When C<sub>2</sub>H<sub>5</sub> adlayer on Al-terminated D0_23 ZrAl<sub>3</sub>(110) (surface cell area 1.47 nm²) is calculated with r2SCAN+rVV10//rev-vdW-DF2 (remark: not checked against measurements; the surface itself rearranges), the mean energy of formation per adsorbate from CH<sub>4</sub>(g) and H<sub>2</sub>(g) at 8.2 per nm² is 1.55 eV. When N adatom layer on the (100) face of rhodium (surface cell area 1.16 nm²) is calculated with optB88-vdW//rev-vdW-DF2 (remark: the surface itself rearranges; at best metastable in rev-vdW-DF2; may be far too high, as forms that rebuild the surface were set aside), the E<sub>f</sub> per adsorbate at 15.5 nm⁻² (average, referenced to N<sub>2</sub>(g)) is 0.53 eV. When chemisorbed atomic O adlayer on mixed Al/Cu-terminated θ-CuAl<sub>2</sub>(101) (surface cell area 1.41 nm²) is calculated with RPBE//rev-vdW-DF2 (remark: not checked against measurements; the surface itself rearranges; at best metastable in rev-vdW-DF2; may be far too high, as forms that rebuild the surface were set aside; the thin slab's top layer has slid), the E<sub>f</sub> per adsorbate at 14.9 nm⁻² (average, referenced to O<sub>2</sub>(g)) is -3.70 eV. When an adlayer of atomic C on Al/Cu-terminated η2-CuAl(001) (axes b < c < a) (1.23 nm² cell) is calculated with rev-vdW-DF2 (remark: not checked against measurements), the mean energy of formation per adsorbate from CH<sub>4</sub>(g) and H<sub>2</sub>(g) at 0.8 per nm² is 2.40 eV. When an adlayer of TiCp on Si/Ti-terminated Ti5Si3(0001) (surface cell area 1.44 nm²) is calculated with optB88-vdW//rev-vdW-DF2 (remark: not checked against measurements; at best metastable in rev-vdW-DF2), the average formation energy per adsorbate at a coverage of 4.9 nm⁻², relative to bulk Ti and gas-phase CH<sub>4</sub> and H<sub>2</sub> is 4.28 eV. We ran rev-vdW-DF2 on an adlayer of Me-amd on Al-terminated NiAl(100) (1.0 nm² cell, Me-amd: N,N'-dimethylacetamidinate) (remark: not checked against measurements) and found that its average formation energy per adsorbate at a coverage of 1.0 nm⁻², relative to gas-phase CH<sub>4</sub>, NH<sub>3</sub> and H<sub>2</sub> is 1.60 eV, its average formation energy per adsorbate at a coverage of 2.0 nm⁻², relative to gas-phase CH<sub>4</sub>, NH<sub>3</sub> and H<sub>2</sub> is 1.68 eV, its average formation energy per adsorbate at a coverage of 3.0 nm⁻², relative to gas-phase CH<sub>4</sub>, NH<sub>3</sub> and H<sub>2</sub> is 1.88 eV and its average formation energy per adsorbate at a coverage of 4.0 nm⁻², relative to gas-phase CH<sub>4</sub>, NH<sub>3</sub> and H<sub>2</sub> is 2.48 eV. When Ni<sub>2</sub>Al<sub>3</sub>(10-11)-Al surface carrying an atomic N adlayer (surface cell area 1.21 nm²) is calculated with rev-vdW-DF2 (remark: not checked against measurements), the E<sub>f</sub> per adsorbate at 0.8 nm⁻² (average, referenced to N<sub>2</sub>(g)) is -2.11 eV, the E<sub>f</sub> per adsorbate at 2.5 nm⁻² (average, referenced to N<sub>2</sub>(g)) is -2.05 eV, the E<sub>f</sub> per adsorbate at 4.1 nm⁻² (average, referenced to N<sub>2</sub>(g)) is -1.96 eV and the E<sub>f</sub> per adsorbate at 12.4 nm⁻² (average, referenced to N<sub>2</sub>(g)) is -1.39 eV. We ran rev-vdW-DF2 on an adlayer of acac on Ir(100) (1.86 nm² cell, acac: acetylacetonate) (remark: not checked against measurements; a forced packing, past saturation) and found that its average formation energy per adsorbate at a coverage of 5.4 nm⁻², relative to gas-phase CH<sub>4</sub>, H<sub>2</sub>O and H<sub>2</sub> is 5.52 eV. We ran RPBE//rev-vdW-DF2 on CH<sub>3</sub>C(ads) on RuAl(110), mixed Al–Ru termination (surface cell area 1.01 nm²) (remark: not checked against measurements) and found that its mean energy of formation per adsorbate from CH<sub>4</sub>(g) and H<sub>2</sub>(g) at 1.0 per nm² is 1.61 eV, its mean energy of formation per adsorbate from CH<sub>4</sub>(g) and H<sub>2</sub>(g) at 2.0 per nm² is 1.61 eV, its mean energy of formation per adsorbate from CH<sub>4</sub>(g) and H<sub>2</sub>(g) at 3.9 per nm² is 1.71 eV, its mean energy of formation per adsorbate from CH<sub>4</sub>(g) and H<sub>2</sub>(g) at 5.9 per nm² is 1.93 eV, its mean energy of formation per adsorbate from CH<sub>4</sub>(g) and H<sub>2</sub>(g) at 6.9 per nm² is 2.03 eV and its mean energy of formation per adsorbate from CH<sub>4</sub>(g) and H<sub>2</sub>(g) at 7.9 per nm² is 2.11 eV. We ran r2SCAN+rVV10//rev-vdW-DF2 on CH<sub>3</sub>O(ads) on CoSi<sub>2</sub>(110), mixed Co–Si termination (surface cell area 1.21 nm²) (remark: not checked against measurements; the surface itself rearranges) and found that its average formation energy per adsorbate at a coverage of 10.7 nm⁻², relative to gas-phase CH<sub>4</sub>, H<sub>2</sub>O and H<sub>2</sub> is 0.61 eV.